Computed values

Pd4Ge(110) slab [Cmmm], top layer Pd, then Pd and Ge
functional: r²SCAN
electron work function: 4.6 eV

strontium chromium rhenium oxide(111) slab [Fm-3m], top layer a half layer of Cr, then SrO3
functional: r²SCAN
electron work function: 2.7 eV

Ag6SiO4(SO4) [I41/amd], (101) surface, top layer O, then Ag
functional: r²SCAN
electron work function: 6.2 eV

Mo3Al2C(111) slab [P4132], top layer Mo3C, then Al
functional: r²SCAN
electron work function: 3.7 eV

BiFeIrO6(10-12) slab [P-31c], top layer O, then O, O and O
functional: r²SCAN
electron work function: 5.8 eV

Ti2VIr(100) slab [Ama2], top layer Ti, then TiVIr
functional: r²SCAN
electron work function: 3.3 eV

ErPdZn [P-62m], (11-21) surface, ending in PdZn over Er
functional: r²SCAN
electron work function: 3.8 eV

Ba5Sr4In4 [I4/m], (110) surface, ending in Ba over Ba
functional: r²SCAN
electron work function: 2.1 eV

TcAl6 [Cmcm], (001) surface, ending in Al over TcAl2
functional: r²SCAN
electron work function: 4.4 eV

La2NiBi(101) slab [Pnma], top layer Bi, then La
functional: r²SCAN+rVV10
electron work function: 3.5 eV

La6SnBi(101) slab [P4/mmm], top layer a half layer of LaBi, then 2 La
functional: r²SCAN
electron work function: 2.9 eV

Mg3V2Al18(111) slab [Fd-3m], top layer Mg, then 3 Al
functional: r²SCAN
electron work function: 4.1 eV

TbV4Fe8(110) slab [I4/mmm], top layer 2 Fe, then 2 V
functional: r²SCAN
electron work function: 4.1 eV

LaAl(100) slab [Cmcm], top layer La, then 2 Al
functional: r²SCAN
electron work function: 2.3 eV

Zr2Te3(0001) slab [R-3], top layer 3 Te, then Zr
functional: r²SCAN+rVV10
electron work function: 4.9 eV

Mg3Ir(10-11) slab [P63cm], top layer a half layer of Ir, then MgIr
functional: r²SCAN
electron work function: 3.9 eV

CaIn(001) slab [I4/mmm], top layer Ca, then 2 Ca
functional: r²SCAN
electron work function: 3.0 eV

double perovskite Sr2NiReO6(101) slab, top layer Ni, then O
functional: r²SCAN
electron work function: 3.2 eV

titanium diantimonide(100) slab [I4/mcm], top layer Sb, then Ti
functional: r²SCAN
electron work function: 4.9 eV

Pt2CuAl(001) slab [P4/mmm], top layer CuAl, then 2 Pt
functional: r²SCAN
electron work function: 4.1 eV

Ca4ZnGa3(001) slab [Pmm2], top layer Ca, then Ga
functional: r²SCAN
electron work function: 2.6 eV

CaCu5-type YNi5(10-10) slab, top layer YNi, then Ni
functional: r²SCAN
electron work function: 3.6 eV

SrPd3O4(100) slab [Pm-3n], top layer a half layer of SrPd2, then PdO4
functional: r²SCAN
electron work function: 3.4 eV

SrPtSbO6 [P312], (10-10) surface, ending in Sb over 2 O
functional: r²SCAN
electron work function: 5.9 eV

BaPt2Ga2(100) slab [P21/c], top layer Ga, then Pt and Ba
functional: r²SCAN
electron work function: 4.0 eV

Co4Al3Ge(010) slab [Pmmm], top layer Co2AlGe, then Co2Al2
functional: r²SCAN
electron work function: 4.6 eV

palladium silicide(0001) slab [P-62m], top layer Pd3Si2, then Pd3Si
functional: r²SCAN
electron work function: 4.5 eV
experiment: Pd2Si (P-62m): work function 5.1 eV

HfZrZn6 [P-6m2], (0001) surface, ending in ZrZn3 over HfZn3
functional: r²SCAN
electron work function: 3.8 eV

Y3Ir(010) slab [Pnma], top layer Y, then YIr
functional: r²SCAN
electron work function: 2.9 eV

TaRu3(10-11) slab [P-6m2], top layer Ru, then Ru and Ta
functional: r²SCAN
electron work function: 4.8 eV

Sr3CaCu4O8 [Pmmm], (010) surface, ending in Cu4O4 over Sr3CaO4
functional: r²SCAN
electron work function: 5.9 eV

Y2Rh3Ge [R-3m], (10-11) surface, ending in half a plane of Y over Rh
functional: r²SCAN
electron work function: 3.6 eV